Computed values

an optimally tuned hybrid (PBE-based, with a spin-orbit correction) gives RbAg2PS4 (space group I-42m) a calculated lowest direct band gap minus fundamental band gap from the optimally tuned hybrid of 0.46 eV.
DFT (r2SCAN) predicts that orthorhombic Na2NiInF7 (space group Imma, orthorhombic) has a calculated smallest direct gap of 2.89 eV.
vdW-DF-cx gives monoclinic MgAl2H8 (space group C2, monoclinic) a magnetic moment per atom of 0.00 μ_B/atom.
DFT (PBE) gives trigonal LiTiTe2 (space group P-3m1, trigonal) a formation energy per atom of -0.83 eV atom⁻¹.
r2SCAN+U predicts that triclinic Cr3O8 (space group P-1, triclinic) (metal: Li, role: cathode, start: crystal) has a lithium storage capacity with a lower cutoff voltage of 1.5 V of 661 mAh/g and a volumetric change when discharged against lithium to a 1.5 V cut-off of 1 %.
G₀W₀@r2SCAN predicts that orthorhombic Cs2ScBr5 (space group Cmcm, orthorhombic) has a calculated difference between the direct and fundamental G0W0 band gaps without excitonic effects of 0.04 eV.
PBEsol+DMFT at 600 K gives LaMnO3 (space group Pnma) (double counting: following, kelvin: 600) a share of the density of states projected onto magnetic ions at the poorer edge of that gap of 0.0 %.
r2SCAN+rVV10 predicts that monoclinic Be2CrCl6 (space group C2/m, monoclinic) has a magnetic moment per atom of 0.00 μ_B/atom.